DFT results

Task: estimate the r2SCAN+U result for RbCrCl3 [Cc].
Answer: density 3.08 g/cm³ and energy above competing phases -8 meV/atom

Task: estimate the PBEsol+DMFT at 600 K, paramagnetic result for CaMnSi [P4/nmm] (double counting: following, kelvin: 600).
Answer: paramagnet's gap by DMFT 0.0 eV, paramagnet's largest lasting local moment along one axis by DMFT 4.3 μB and largest instantaneous local moment along one axis by DMFT 4.37 μB

Task: estimate the r2SCAN+rVV10 result for lead fluoride sulfate (Pb2(SO4)F2) [C2/c].
Answer: calculated least direct gap 4.30 eV

Q: What does r2SCAN give for V2SiS4 [Fd-3m]?
A: The formation energy is -1.03 eV per atom.